Calculated properties

Within r2SCAN+rVV10, La6Sn2Te3Se (space group C2/m) is found to have an ωp of 3.02 eV, an rms Fermi velocity ⟨v_F²⟩^(1/2) of 5.58 ×10⁵ m/s, a λ × ρ0 of 31.1 ×10⁻¹⁶ Ω m², a minimum plasma frequency of 2.94 eV, a highest plasma frequency ωp in any direction of 3.13 eV and a best-axis ρλ of 29.7 ×10⁻¹⁶ Ω m².
Sr2RhCuZn6 (space group Fm-3m) was studied in DFT-r2SCAN, where its ωp equals 3.47 eV, its rms Fermi velocity ⟨v_F²⟩^(1/2) equals 5.64 ×10⁵ m/s and its λ × ρ0 equals 25.1 ×10⁻¹⁶ Ω m².
Ca2Au4InAl3 (space group P-4m2) was studied in DFT-r2SCAN, where its ωp equals 5.23 eV, its rms Fermi velocity ⟨v_F²⟩^(1/2) equals 7.65 ×10⁵ m/s, its λ × ρ0 equals 14.2 ×10⁻¹⁶ Ω m², its minimum plasma frequency equals 2.94 eV, its highest plasma frequency ωp in any direction equals 6.06 eV and its best-axis ρλ equals 10.7 ×10⁻¹⁶ Ω m².
TaRh3Ga2 (space group P4/mmm) was studied in DFT-r2SCAN, where its ωp equals 5.17 eV, its rms Fermi velocity ⟨v_F²⟩^(1/2) equals 6.92 ×10⁵ m/s, its λ × ρ0 equals 13.2 ×10⁻¹⁶ Ω m², its minimum plasma frequency equals 4.76 eV, its highest plasma frequency ωp in any direction equals 5.36 eV and its best-axis ρλ equals 11.7 ×10⁻¹⁶ Ω m².
Within DFT-r2SCAN, CePdIn2 (space group Cmcm) is found to have an ωp of 3.16 eV, an rms Fermi velocity ⟨v_F²⟩^(1/2) of 3.62 ×10⁵ m/s, a λ × ρ0 of 19.5 ×10⁻¹⁶ Ω m², a minimum plasma frequency of 3.03 eV, a highest plasma frequency ωp in any direction of 3.35 eV and a best-axis ρλ of 18.1 ×10⁻¹⁶ Ω m².
Within DFT-r2SCAN, ScNiIrZn (space group Pmmm) is found to have an ωp of 3.42 eV, an rms Fermi velocity ⟨v_F²⟩^(1/2) of 5.88 ×10⁵ m/s, a λ × ρ0 of 26.1 ×10⁻¹⁶ Ω m², a minimum plasma frequency of 3.09 eV, a highest plasma frequency ωp in any direction of 3.84 eV and a best-axis ρλ of 20.8 ×10⁻¹⁶ Ω m².
Within r2SCAN+rVV10, Ag2ReCl7 (space group C2/c) is found to have an ωp of 0.63 eV, an rms Fermi velocity ⟨v_F²⟩^(1/2) of 1.20 ×10⁵ m/s, a λ × ρ0 of 157 ×10⁻¹⁶ Ω m², a minimum plasma frequency of 0.50 eV, a highest plasma frequency ωp in any direction of 0.71 eV and a best-axis ρλ of 127 ×10⁻¹⁶ Ω m².
Ba3Pd4Zn7 (space group C2/m) was studied in DFT-r2SCAN, where its ωp equals 3.31 eV, its rms Fermi velocity ⟨v_F²⟩^(1/2) equals 4.78 ×10⁵ m/s, its λ × ρ0 equals 23.1 ×10⁻¹⁶ Ω m², its minimum plasma frequency equals 2.39 eV, its highest plasma frequency ωp in any direction equals 4.04 eV and its best-axis ρλ equals 16.2 ×10⁻¹⁶ Ω m².